Computed values

1. orthorhombic CrSiO₃ [Pmma, orthorhombic], on the lattice of ZnSiO3: rev-vdW-DF2 net magnetization 0.80 Bohr magnetons per atom
2. hexagonal Ti₃GeN₂ [P6₃/mmc, hexagonal], -0.75% biaxial strain in the (11-20) plane: GGA-PBEsol volume 11.3 Å3/atom